Simulation summary

compound & space group & case & method & remark & highest Γ-point phonon frequency [1/cm] \\
\hline
NaTiPO5 & C2/c & - & SevenNet-0+D3(BJ) (machine-learned potential) & without LO-TO splitting & 1042 \\
Ba$_2$BiTaO$_6$ (barium bismuth tantalum oxide) & R$\bar{3}$, rhombohedral & at 3 GPa & GGA-PBEsol & without LO-TO splitting & 781 \\
WAl8 & I4/mmm & - & GGA-PBEsol & without LO-TO splitting & 330 \\
intermetallic Ti$_2$WRu$_4$Co & C2/m, monoclinic & - & PET-OMat-S (machine-learned potential) & without LO-TO splitting & 286 \\
SnZn$_4$Se$_5$ (tin zinc selenide) & I$\bar{4}$m2, tetragonal & - & PET-MAD-S 1.6 (machine-learned potential) & without LO-TO splitting & 229 \\
Mg$_3$Zn$_3$Se$_5$Te & P3m1, trigonal & - & PET-OMat-S (machine-learned potential) & without LO-TO splitting & 311 \\
Cu8Co & I4/mmm & - & PET-OMat-S (machine-learned potential) & without LO-TO splitting & 237 \\
Pb$_3$Zn$_4$Te$_7$ (lead zinc telluride) & Cm, monoclinic & - & GGA-PBEsol & without LO-TO splitting & 190 \\
intermetallic V$_2$Cr$_3$ & I4/mmm, tetragonal & - & PET-OMat-S (machine-learned potential) & without LO-TO splitting & 323 \\
H5AsCl2 & Imm2 & - & rev-vdW-DF2 & without LO-TO splitting & 2098 \\
LuFeC$_2$ (lutetium iron carbide) & P4/nmm, tetragonal & - & PET-OMat-S (machine-learned potential) & without LO-TO splitting & 1128 \\
ordered PbZnS$_{1.75}$Se$_{0.25}$ & P3m1, trigonal & - & MACE-MPA-0 (machine-learned potential) & without LO-TO splitting & 300 \\
TaRuFeIn & F-43m & - & HSE & without LO-TO splitting & 260 \\
C10H8ClN3 & P-1 & - & SevenNet-l3i5+D3(BJ) (machine-learned potential) & without LO-TO splitting & 3134 \\
Y$_8$AlSb$_3$Te$_4$ & R$\bar{3}$m, rhombohedral & - & MACE-MPA-0 (machine-learned potential) & without LO-TO splitting & 245 \\
intermetallic TaCo$_6$Ti$_5$ & Cmmm, orthorhombic & - & GGA-PBEsol & without LO-TO splitting & 308 \\
intermetallic Zr$_2$TiGa$_3$ & P4/mmm, tetragonal & - & GGA-PBEsol & without LO-TO splitting & 215 \\
PbSnSb$_2$O$_8$ & C2/m, monoclinic & - & MACE-MPA-0 (machine-learned potential) & without LO-TO splitting & 743 \\
ordered MgHf$_{0.5}$Zr$_{0.5}$Sb$_2$ & P2/m, monoclinic & - & PET-MAD-S 1.6 (machine-learned potential) & without LO-TO splitting & 200 \\
InCuAl$_2$O$_4$ (indium copper aluminum oxide) & P$\bar{6}$m2, hexagonal & -2.25% [11$\bar{2}$0] uniaxial strain & WC & without LO-TO splitting & 800 \\
intermetallic Co$_4$Cu$_3$Ni & Immm, orthorhombic & - & SevenNet-l3i5 (machine-learned potential) & without LO-TO splitting & 284 \\
intermetallic DyHgPb & F$\bar{4}$3m, cubic & - & GGA-PBEsol & without LO-TO splitting & 113 \\
antiperovskite Fe$_3$CuN & - & - & DFT-LDA & without LO-TO splitting & 592 \\
In$_2$CN$_2$O$_2$ & P6$_3$/mmc, hexagonal & - & BEEF-vdW & without LO-TO splitting & 2187 \\